Simulation summary

We ran r²SCAN on Ag8F6S [R-3] and found that its bulk-to-shear modulus ratio is 14.2, its longitudinal acoustic velocity is 3.36 km/s, its transverse sound velocity is 0.85 km/s, its mean sound velocity vm is 0.97 km/s, its Debye temperature θD is 115 K and its κL,min is 0.45 W/m·K.